Simulation summary

* β-potassium sulfate: DFT-HSE06 formation energy -1.94 eV atom⁻¹ [experimental value: formation enthalpy -1437.8 kJ/mol (arcanite, 298 K)]
* Ruddlesden-Popper Ba3Zr2S7 (P42/mnm): DFT-PBEsol formation energy -1.94 eV atom⁻¹